- Ba3SiO3 in No. 121, gap: HSE06, wavelength: 808, thickness: 500: r2SCAN with independent particles and HSE06's gap spread in the absorption edge across light polarizations 0.01 eV, α(808 nm) 8.29 per μm, theoretical maximum solar cell efficiency for a film 500 nm thick 32.9 %, ion-clamped dielectric constant within the independent-particle approximation (IPA) 7.43
- LiSrP in No. 194, gap: G0W0, wavelength: 589, thickness: 500: r2SCAN with independent particles and G0W0's gap spread in the absorption edge across light polarizations 0.68 eV, α(589 nm) 0.00 per μm, theoretical maximum solar cell efficiency for a film 500 nm thick 9.6 %, ion-clamped dielectric constant within the independent-particle approximation (IPA) 6.39